Formula  System  Theory  Remark  Result
polar o-phase (Pca21) ZrO2 (111) film with 5 layers of metal ions and vacuum on both sides  polar axis c, with 3 H2O taken up on each face and 1 × (H⁺ taken off on the positive face and H⁺ added on the negative face) per 46 Å² cell  one-shot HSE06 on r2SCAN+rVV10 orbitals and geometries  not checked against measurements; sensitive to the arrangement of H; the k-mesh can miss a band edge  ionization potential of the positively poled surface 6.65 eV; E_vac − E_VBM at the negative polar surface 7.08 eV; electron affinity (EA) on the face with positive polarisation charge 0.99 eV; electron affinity E_vac − EC on the side with negative bound polarization charge 1.42 eV; calculated Eg (counting any surface states) 5.66 eV
a free-standing (110) film of 2 cation layers cut from polar orthorhombic (Pmn21) HfO2  indexed on a 3.4 × 5.1 × 3.8 Å cell, bare  one-shot HSE06 on r2SCAN+rVV10 orbitals and geometries  not checked against measurements; the k-mesh can miss a band edge  average ionization potential of the two surfaces 7.51 eV; E_vac − E_CBM averaged over both faces 1.96 eV; calculated Eg (counting any surface states) 5.54 eV
free-standing (001) slab of antipolar orthorhombic (Pbca) Hf0.5Zr0.5O2 with 6 cation layers  indexed on a 10.0 × 5.2 × 5.1 Å cell, Hf and Zr in alternate planes, in-plane lattice relaxed, with areas as cut, bare  r2SCAN+rVV10  the same calculation in HSE06 missed its lab check; the k-mesh can miss a band edge  ionization energy (IE) from the bulk VBM to the mean vacuum level of the two faces 7.30 eV